Calculated properties

We ran r²SCAN on Li3Pd (Fm-3m) and found that its 11 component of the elastic stiffness tensor in Voigt notation is 43.2 GPa, its 12 component of the elastic stiffness tensor in Voigt notation is 35.2 GPa and its 44 component of the elastic stiffness tensor in Voigt notation is 30.2 GPa.

We ran r²SCAN on Y2Au3Ga2 (C2/m) and found that its number of 4d electrons per yttrium atom in filled states is 2.1, its occupied Y 4d band centre relative to E_F is -2.45 eV, its number of 5d electrons per gold atom in filled states is 9.6, its occupied Au 5d band centre relative to E_F is -5.08 eV, its number of 4s electrons per gallium atom in filled states is 1.3 and its occupied Ga 4s band centre relative to E_F is -6.73 eV.

We ran r²SCAN on CuScSe2 (P2/m) and found that its zz component of the Cu electric-field-gradient tensor in its principal axis system is 0.55 ×10²¹ V/m², its Cu-site field-gradient asymmetry parameter is 0.32, its absolute value of eQV_zz/h at the copper nucleus is 2.91 MHz and its position of the highest-frequency peak in the copper NQR spectrum is 1.48 MHz.

When LaIr6Ge3Si (P-6m2) is calculated with r²SCAN, the total DOS at the Fermi energy calculated with SOC is 0.35 per eV per atom.